Simulation summary

formula & symmetry & functional & result \\
\hline
Z-phase TaCrN & P4/nmm & HSE12s & C33 566.4 GPa; C44 162.1 GPa; Poisson's ratio (Voigt–Reuss–Hill average) 0.235; polycrystalline P-wave velocity 7.086 km/s; shear sound speed (polycrystalline) 4.169 km/s; Debye temperature ΘD from the average sound velocity 622.0 K \\
Ir4RhAl5 & P4/m & PBEsol & C33 380.6 GPa; C44 135.7 GPa; Poisson's ratio (Voigt–Reuss–Hill average) 0.293; polycrystalline P-wave velocity 5.605 km/s; shear sound speed (polycrystalline) 3.034 km/s; Debye temperature ΘD from the average sound velocity 425.4 K \\
TaCu2Zn3 & No. 123 & PBEsol & C33 161.2 GPa; C44 110.3 GPa; intraband plasma frequency ωp (isotropic average) 6.174 eV; basal-plane Drude plasma energy ħω_p 6.681 eV; c-axis unscreened plasma energy 5.008 eV; direction-averaged ρλ 10.03 10⁻¹⁶ Ω m² \\
Hf6NiGa2 & No. 189 & PBEsol & C33 197.7 GPa; C44 75.22 GPa; Poisson's ratio (Voigt–Reuss–Hill average) 0.281; polycrystalline P-wave velocity 4.171 km/s; shear sound speed (polycrystalline) 2.304 km/s; Debye temperature ΘD from the average sound velocity 288.1 K \\